{"compound": "indium gallium aluminum phosphide InGaAlP3", "space_group": "P3m1", "system": "-2% biaxial strain parallel to (0001)", "method": "GW (G₀W₀@PBEsol)", "calculated band gap [eV]": 1.71}
{"compound": "NbMnCoAl", "space_group": "F-43m", "system": "-0.5% biaxial strain in the (001) plane", "method": "MACE-MPA-0 (machine-learned potential)", "elastic strain energy [meV atom⁻¹]": 0.584, "mean in-plane stress σ_∥ (positive = tensile) [GPa]": -1.411}
{"compound": "ordered InSe0.75S0.25", "space_group": "R3m", "system": "-0.8% biaxial strain parallel to (0001)", "method": "PBE+D3(BJ)", "cell volume per atom [Å³/atom]": 28.3}
{"compound": "iron cobalt platinum boride Fe2CoPtB2", "space_group": "Cm", "method": "DFT (PBEsol)", "average distance from the Pt site to its 15 nearest neighbors [Å]": 2.549}